Within DFT-HSE06, Eu2GeMoO8 (space group I-4) is found to have a calculated band gap of 3.1 eV.

Within DFT-r2SCAN, Pd2GaAl2 intermetallic (space group No. 164) is found to have a field gradient Vzz (Pd) of -1.69 ×10²¹ V/m², a field gradient's asymmetry (Pd) of 0.00, a quadrupole coupling size (Pd) of 26.9 MHz, a highest NQR line (Pd) of 8.08 MHz, a field gradient Vzz (Ga) of 12.0 ×10²¹ V/m² and a field gradient's asymmetry (Ga) of 0.00.

Within r²SCAN+rVV10, PbGeTe2 (space group No. 166) is found to have an electrons per atom (filled shells, Pb 6s) of 1.9, a band centre from the valence band top (filled shells, Pb 6s) of -7.90 eV, an electrons per atom (filled shells, Pb 6p) of 1.9, an electrons per atom (filled shells, Ge 4s) of 1.9, a band centre from the valence band top (filled shells, Ge 4s) of -7.23 eV and an electrons per atom (filled shells, Ge 4p) of 2.1.

Zr2RhCu intermetallic (space group No. 38) was studied in DFT-r2SCAN, where its absorption of a small sphere in water (400 to 700 nm) equals 15 μm²/μm³ and its absorption of a small sphere in water (700 to 1350 nm) equals 4.9 μm²/μm³.

Within r²SCAN+rVV10, the nickel rhodium selenide NiRh3Se8 (space group No. 12) is found to have a reflectance (450 nm) of 50 %, a reflectance (550 nm) of 51 %, a reflectance (633 nm) of 50 % and a reflectance (650 nm) of 51 %.

Within r²SCAN + spin-orbit coupling, Hf5FeRh4 intermetallic (space group No. 123) is found to have an orbital moments (spins along c, Fe) of 0.040 μB and an orbital moments (spins along a, Fe) of 0.033 μB.

Within DFT-r2SCAN, WFe14Al (space group P4/mmm) is found to have a volume of 12 Å³/atom.

Within DFT-r2SCAN, the Mössbauer hyperfine parameters of 193Ir in Sc2TiIr3 intermetallic (space group No. 123) is found to have a mean isomer shift against Ir metal of 1.27 mm/s.

Within DFT-r2SCAN, the cesium neptunium niobium oxide Cs2NpNb3O12 (space group No. 166) is found to have a nearest neighbours (Nb–O) of 1.96 Å, a nearest neighbours (Np–O) of 2.01 Å and a nearest neighbours (Cs–O) of 3.25 Å.

VPd2Au2 intermetallic (space group No. 139) was studied in DFT-r2SCAN, where its permittivity at 633 nm (ε1) equals -8.9 and its permittivity at 633 nm (ε2) equals 23.

Within DFT-r2SCAN, Ba5Mg4Ga (space group P4/mmm) is found to have a resistivity times mean free path along worst axis of 42.4 ×10⁻¹⁶ Ω m².

Within DFT-r2SCAN, Nb3Ru2Au intermetallic (space group No. 123) is found to have a unscreened plasma energy of free electrons of 4.99 eV, a least unscreened plasma energy over polarisations of 3.05 eV, a lowest plasmon of 12.34 eV, a sunlight absorbed by an opaque piece of 37 %, a daylight through a 10 nm film of 15 % and a width of hyperbolic range of 0.00 eV.

the lanthanum scandium tungsten carbide LaScW2C3 (space group No. 8) was studied in DFT-r2SCAN, where its states at the Fermi level per eV per atom of its element (La 5d) equals 0.23, its states at the Fermi level per eV per atom of its element (La 4f) equals 0.041, its states at the Fermi level per eV per atom of its element (Sc 3d) equals 0.22, its states at the Fermi level per eV per atom of its element (W 5d) equals 0.30 and its states at the Fermi level per eV per atom of its element (C 2p) equals 0.068.

Within DFT-r2SCAN, Ti5NiGa4 intermetallic (space group No. 123) is found to have a shear modulus of 72.8 GPa, a Young's modulus of 184 GPa, a Poisson ratio of 0.27, a density of 6.38 g/cm³, a hydrostatic bulk modulus of 131 GPa and a universal anisotropy index of 0.62.

Within DFT-r2SCAN, CaIr2O6 (space group Pnma) is found to have a net moment of 0.0 μB/atom.

Within r²SCAN + spin-orbit coupling, the potassium bismuth titanium telluride K3Bi2TiTe6 (space group No. 12) is found to have an orbital moments (spins along [104], Bi) of -0.008 μB, an orbital moments (spins along [104], Ti) of -0.026 μB, an orbital moments (spins along [1 0 0.07], Bi) of -0.006 μB and an orbital moments (spins along [1 0 0.07], Ti) of -0.035 μB.

The Mössbauer hyperfine parameters of 193Ir in strontium iridium oxide Sr5Ir3O12 (space group No. 189) was studied in DFT-r2SCAN, where its isomer shift against Ir metal (Ir) equals -0.19 mm/s.

Within DFT-r2SCAN, CaIn4Ga2 (space group Cmmm) is found to have a field gradient Vzz (Ca) of 1.11 ×10²¹ V/m², a field gradient's asymmetry (Ca) of 0.15, a quadrupole coupling size (Ca) of 1.09 MHz, a highest NQR line (Ca) of 0.234 MHz, a field gradient Vzz (Ga) of -2.15 ×10²¹ V/m² and a field gradient's asymmetry (Ga) of 0.08.

LaO2H2I (space group No. 11) was studied in DFT-r2SCAN, where its electrons per atom (filled shells, H 1s) equals 0.3, its band centre from the valence band top (filled shells, H 1s) equals -6.51 eV, its electrons per atom (filled shells, I 5p) equals 5.4 and its band centre from the valence band top (filled shells, I 5p) equals -1.57 eV.

Ti2Ge (space group I4/mmm) was studied in DFT-r2SCAN, where its bulk modulus equals 130 GPa.

the radium americium oxide Ra3Am2O7 (space group No. 139) was studied in DFT-r2SCAN, where its net moment equals 0.0 μB/atom.

Within r²SCAN+rVV10, Tl2Rb2GeO4 (space group No. 11) is found to have a mean Bader basin volume (Rb) of 24.8 Å³, a mean Bader basin volume (Tl) of 28.8 Å³, a mean Bader basin volume (Ge) of 8.4 Å³ and a mean Bader basin volume (O) of 16.4 Å³.

Within r²SCAN+U shifted to the HSE06 gap, the thallium calcium manganese fluoride Tl4CaMn3F12 (space group No. 229) is found to have an onset of direct absorption at 10 per μm of 5.89 eV, a direct absorption at 589 nm of 0.00 per μm and an efficiency of an ideal solar cell 0.5 μm thick by direct absorption of 0.0 %.

Within DFT-r2SCAN, FePd3Au2 intermetallic (space group No. 65) is found to have a nearest neighbours (Fe–Pd) of 2.64 Å and a nearest neighbours (Pd–Au) of 2.69 Å.

Within DFT-r2SCAN, the bismuth manganese oxide Bi3MnO7 (space group No. 6) is found to have a mean spins with what they induce (Mn) of 2.96 μB.

Within r²SCAN+rVV10, Ga3PTe3 (space group Cm) is found to have a mean Bader basin volume (Ga) of 17.1 Å³, a mean Bader basin volume (P) of 27.2 Å³ and a mean Bader basin volume (Te) of 37.6 Å³.

the strontium silver gold germanide Sr2AgAu3Ge4 (space group No. 115) was studied in DFT-r2SCAN, where its energy of formation equals -0.5 eV/atom.

Within DFT-r2SCAN, Pd8In2Se (space group Immm) is found to have a field gradient Vzz (In) of -4.50 ×10²¹ V/m², a field gradient's asymmetry (In) of 0.33, a quadrupole coupling size (In) of 83.9 MHz, a highest NQR line (In) of 13.9 MHz, a field gradient Vzz (Se) of 6.15 ×10²¹ V/m² and a field gradient's asymmetry (Se) of 0.87.

Within DFT-r2SCAN, Hf3NiRh2Ga2Al (space group Amm2) is found to have a reflectance (450 nm) of 54 %, a reflectance (550 nm) of 50 %, a reflectance (633 nm) of 51 % and a reflectance (650 nm) of 51 %.

Within DFT-r2SCAN, the manganese nickel rhodium germanide MnNiRhGe (space group No. 119) is found to have a colour CIELAB (L*) of 76, a colour CIELAB (a*) of -1, a colour CIELAB (b*) of 1 and a colour CIELAB (C*) of 2.

Within DFT-r2SCAN, Ba6Au2S (space group Pnnm) is found to have a field gradient Vzz (S) of -0.17 ×10²¹ V/m², a field gradient's asymmetry (S) of 0.18, a quadrupole coupling size (S) of 0.292 MHz and a highest NQR line (S) of 0.147 MHz.

Within r²SCAN+rVV10, C18H28Cl4N4O10S2Zn (space group No. 2) is found to have an elastic constant (C45) of 2.4 GPa, an elastic constant (C46) of -0.1 GPa and an elastic constant (C56) of -1.2 GPa.